{"formula": "Ta2NbN3", "sg": "R32", "xc": "GGA-PBEsol", "remark": "doubtful: it includes the strain energy of another functional's geometry", "energy of mixing from TaN and NbN in the P-6m2 structure [meV/atom]": -2.747}